DFT results

Formula & Symmetry & Case & Method & Remark & Result \\
\hline
a-In-Zn-O (cation ratio In:Zn = 5:1) & - & O atom (bonded to 3 In and 1 Zn at 2.05 to 2.28 Å), defect-free, quenched sample 1 & HSE06 on r2SCAN geometries & such values missed their lab check; a learned potential made the glass & quadrupole coupling C_Q of ¹⁷O -3.17 MHz \\
the gas-phase dissociation Zn(CH2Ph)Cl → Zn(CH2Ph) + Cl & - & - & B2GP-PLYP-D3(BJ)//ωB97X-D3(BJ) & not checked against measurements & bond dissociation energy at 0 K 4.50 eV \\
the gas-phase dissociative electron attachment e⁻ + Mo(iPrCp)2 → Mo(iPrCp)⁻ + iPrCp & - & - & ωB97M-V//ωB97X-D3(BJ) & not checked against measurements & thermochemical threshold energy at 0 K 4.62 eV \\
clean GaAs(110) & - & reaction PH3(g) → PH2* + H* (dissociative adsorption; PH2 goes to the Ga atom and H to the As atom) at two top atoms that surface each other across a trough (bare Ga and bare As), 1.35 nm² cell & transition-state theory on rev-vdW-DF2//r2SCAN+rVV10 & r2SCAN+rVV10 missed its lab check on barriers & log10 of the rate of crossing the barrier in s⁻¹ (from the gas at 1 Torr, per free site, 400 °C) 2.4; log10 of the rate of crossing the barrier in s⁻¹ (from the gas at 1 Torr, per free site, 550 °C) 2.4; log10 of the rate of crossing the barrier in s⁻¹ (from the gas at 1 Torr, per free site, 700 °C) 2.4; log10 of the rate constant of crossing the barrier in s⁻¹ (from the adsorbed state, 400 °C) 8.2; log10 of the rate constant of crossing the barrier in s⁻¹ (from the adsorbed state, 550 °C) 9.0; log10 of the rate constant of crossing the barrier in s⁻¹ (from the adsorbed state, 700 °C) 9.5 \\
SiO₂/Si(001) structure after nitridation & - & Si atom (bonded to 4 O at 1.60 to 1.65 Å; 5.8 Å into the amorphous SiO2 from the interface) in a stack & PBEsol ΔSCF on HSE06 geometries & atoms' shifts narrowly missed their lab check; one small model of the interface; the frozen core made Si's shifts 12% too large in test molecules; includes this model's interface dipole & core-level Si 2p binding-energy shift (relative to the mean line inside the Si) 3.96 eV; initial-state part of the Si 2p shift (relative to the mean line inside the Si) 1.65 eV; final-state (screening) part of the Si 2p shift (relative to the mean line inside the Si) 2.31 eV \\
gas-phase dissociation SiCl(OMe)3⁻ → Si(OMe)3 + Cl⁻ & - & - & ωB97M-V//ωB97X-D3(BJ) & not checked against measurements; the ion is at best metastable & dissociation energy at 0 K 0.89 eV \\
gaseous BMe2Et & - & name: ethyldimethylborane & ωB97M-V without VV10//ωB97X-D3(BJ) & - & dipole moment 0.05 D \\
gaseous AsH2Cl & - & name: chloroarsine & PBE0-D3(BJ)//ωB97X-D3(BJ) & not checked against measurements & adiabatic ionization energy 9.76 eV; adiabatic electron affinity 0.89 eV; anion vertical detachment energy 2.34 eV \\
gas-phase ion-pair formation e⁻ + SnH2(NMe3) → SnH(NMe3)⁺ + H⁻ + e⁻ & - & - & r2SCAN-D4//ωB97X-D3(BJ) & not checked against measurements & thermochemical threshold energy at 0 K 7.98 eV \\
dissociative electron capture by gaseous GeH(OH)₃ to form the GeH(OH)₂⁻ anion and neutral OH & - & - & ωB97M-V//ωB97X-D3(BJ) & not checked against measurements & thermochemical threshold energy at 0 K 2.51 eV \\
substitutional Ti on one Si site 4.6 Å below the Si-terminated NiSi₂(111) surface & - & - & BEEF-vdW on rescaled rev-vdW-DF2 geometries & the same calculation in rev-vdW-DF2 missed its lab check on pure metals & substitution energy (Ti taken from solid Ti, Si returned to solid Si) -0.51 eV \\
gaseous InMe(OH)2 & - & name: dihydroxo(methyl)indium & ωB97M-V//ωB97X-D3(BJ) & - & O 2p share of the orbital emptied by vertical ionization 95 %; root-mean-square radius of the orbital emptied by vertical ionization 1.9 Å \\
reactant complex of the gas-phase reaction Si(CH3)2(N(CH3)2)2 + Si(NH2)(OSiH3)3 → Si(CH3)2(N(CH3)2)(NHSi(OSiH3)3) + HN(CH3)2 & - & singlet; second reactant: a molecular model of an amino group on oxide; surface modeled: silicon oxynitride & r2SCAN-D4//ωB97X-D3(BJ) & not checked against measurements & enthalpy at 298 K relative to the separated reactants -31.7 kJ/mol \\
pristine (100) surface of TiN & - & reaction [C5H7O2]* + Mo(PhEt)2 → [C5H7O2]Mo(PhEt)* + PhEt (Mo(PhEt)2 = bis(ethylbenzene)molybdenum) at a full inhibitor layer of acetylacetone (enol) (bound by Hacac → C5H7O2* + ½ H2; 3.4 per nm²), 1.78 nm² cell & optB88-vdW//r2SCAN+rVV10 & not checked against measurements; a higher saddle may lie on the way; from a constrained structure, not a true saddle & transition-state energy (relative to the separated reactants) 3.47 eV; activation barrier (from the adsorbed state) 4.36 eV \\
Ni₂Al₃ & #164 & Co_Al defect, the 2d Al site & r²SCAN & not checked against measurements & formation energy relative to that of Co's most stable site (extreme Ni-rich limit, where a native defect costs no energy) 1.80 eV; formation energy relative to that of Co's most stable site (extreme Al-rich limit, where a native defect costs no energy) 3.00 eV; formation energy relative to that of Co's most stable site (chemical potentials midway between their two extremes) 2.18 eV \\
amorphous Al2O3 with 7.2 OH per nm² & - & C atom (bonded to 2 H, N and C) of intact adsorbed BuNH2, coverage 0.90 per nm² & HSE06 ΔSCF on r2SCAN+rVV10 geometries & not checked against measurements; one small patch, and a learned potential made the glass; the surface is metastable, as it has a lower form & core-level C 1s binding-energy shift (relative to C bonded to 2 H, N and C in gaseous BuNH2) 0.48 eV \\
LuPtGa & Pnma & r2SCAN structure, axes b < a < c & HSE06 & - & mean Fermi velocity 6.89 ×10⁵ m/s \\
low-density amorphous InGaZnO₄ (5.53 g/cm³) & - & Ga atom (neighbours O at 1.82, 1.84 and 1.88 Å; nearest metal In at 3.09 Å; 1.93 Å from the defect) with the most spin in its sphere at an O vacancy (charge +1; the missing O was bonded to 2 In and 2 Ga; nearest metals Ga at 1.9 Å, In at 2.1 Å, Ga at 2.5 Å, In at 2.6 Å and Ga at 3.4 Å) & HSE06 on r2SCAN geometries & a learned potential made the glass; this form is never the stable one in HSE06 & net s spin on the atom (in its PAW sphere) 0.080 electrons; net p spin on the atom (in its PAW sphere) 0.098 electrons; net d spin on the atom (in its PAW sphere) 0.010 electrons \\
Ru & #194 & Cl at a vacancy trap site, vacancies in equilibrium, under 1 bar each of HCl and H2, if no compound forms & r2SCAN+rVV10 on rescaled r2SCAN geometries & not checked against measurements & log10 of the solubility in Cl atoms per host atom (100 °C) -65.3; log10 of the solubility in Cl atoms per host atom (400 °C) -38.2; log10 of the solubility in Cl atoms per host atom (800 °C) -25.6 \\
an O vacancy near the interface of amorphous HfO2 on amorphous InGa3Zn2O8 & - & 6.3 Å into the amorphous InGa3Zn2O8 from interface 1, at a site bonded to 2 Ga + 1 In, Fermi level at the VBM of amorphous InGa3Zn2O8, against O2 molecules & HISS & one site in one model; a nearby site is lower; a lower state of another sort isn't counted; a lower structure may be missing; not checked against measurements & formation energy (charge +2) -1.16 eV \\
amorphous Ga-Zn oxide (Ga:Zn = 1:1) & - & Ga atom (with a share of the trapped electrons; neighbours O at 1.88, 1.92 and 2.00 Å; nearest metal Ga at 2.41 Å; 2.68 Å from the defect) at interstitial H (charge -1; as a hydroxyl; nearest metals Ga at 2.4 Å, Ga at 2.5 Å, Zn at 2.5 Å, Ga at 2.7 Å and Ga at 2.9 Å) & HSE06 on r2SCAN geometries & such values missed their lab check; a learned potential made the glass; metals trap two of the electrons, and in HSE06 such forms are almost never as stable as charge +1; includes a lasting rearrangement of the glass & quadrupole coupling C_Q of ⁷¹Ga -27.2 MHz; field-gradient asymmetry η 0.68 \\
product complex (PC) for the ligand exchange NbBr₅(g) + Al(C₂H₅)₃(g) → Nb(C₂H₅)Br₄(g) + Al(C₂H₅)₂Br(g) & - & singlet & PW6B95-D3(BJ)//ωB97X-D3(BJ) & not checked against measurements & enthalpy at 298 K relative to the separated reactants -141.8 kJ/mol \\
CHCHCHCHCHCC(ads) on Mo(110) & - & - & rev-vdW-DF2 & - & net Bader charge on the adsorbate -2.46 e; work function change on adsorption (one adsorbate per 1.12 nm²) -0.49 eV; highest harmonic wavenumber of the adsorbate 3038 cm-1 \\
amorphous SiOCN with 11 at.% H (Si₄₀O₄₀N₁₈C₁₀H₁₄ model) & - & one H2O molecule, at one cell's bottleneck, in a ring of 8 Si, 1 C, 2 N and 5 O atoms, centred 2.09 Å from the nearest atom of the undisturbed glass, closest contact H to O 1.72 Å & transition-state theory on r2SCAN+rVV10 & not checked against measurements; the glass is a bond-switching model; for the intact gas, which may also react with the glass; uncertain by an order of magnitude or more; a real film may be far more permeable & log10 of the permeability in mol/(m s Pa) (that cell's, dilute gas, 200 °C) -14.5; log10 of the permeability in mol/(m s Pa) (that cell's, dilute gas, 400 °C) -14.7 \\